r2SCAN+rVV10 run on vitreous InGaZnO4, reaction Ga-O + H2 → Ga-H + H-O of one molecule with one Ga-O bond, at one 2.13 Å bond picked for a low transition state, with the attacked Ga bonded to 5 O, and the leaving O to 2 Zn, 1 In and 1 Ga at angles of 93°, 121° and 129° to the bond, at the transition state (remark: a learned potential made the glass; reducing the cations instead may be far more favourable) finished: attacked-Ga Bader charge = 1.88 e, Bader charge q(O) of the leaving atom = -1.20 e, Bader charge on the attacking H atom of the molecule = -0.29 e, atoms-in-molecules (AIM) net charge of the transferred hydrogen = 0.30 e
r2SCAN+rVV10 run on vitreous Ga2O3, reaction Ga-O + H2O → Ga-OH + H-O of one molecule with one Ga-O bond, at one 1.79 Å bond picked for a low product, with the attacked Ga bonded to 4 O, and the leaving O to 2 Ga at an angle of 103° to the bond, before the molecule comes (remark: a learned potential made the glass) finished: attacked-Ga Bader charge = 1.90 e, Bader charge q(O) of the leaving atom = -1.23 e